Task: estimate the PBEsol result for Mn at the Σ5 (001) twist grain boundary in fcc Cu (one solute atom per 0.64 nm²) (remark: the same calculation in r2SCAN missed its lab check).
Answer: min E_seg vs. substitutional solute in bulk Cu (E_seg < 0: segregation favored) -0.14 eV